crystal; case; functional; result; lab value
bcc W; -; vdW-DF-cx; "effective isotropic shear modulus μ 157 GPa; Young's modulus (isotropic average) 406 GPa; Poisson's ratio (polycrystalline average) 0.292; C11 549 GPa; C12 214 GPa; C13 214 GPa"; shear modulus = 150 GPa, Young's modulus = 400 GPa (bcc), Poisson's ratio = 0.284 (bcc, 293 K), C11 = 501 GPa (bcc, single crystal, 298 K), C12 = 203 GPa (bcc, single crystal)
ZnSc2S4 thiospinel; at the r2SCAN geometry; HISS; calculated lowest direct bandgap 2.07 eV; optical gap = 2.1 eV (spinel, optical absorption)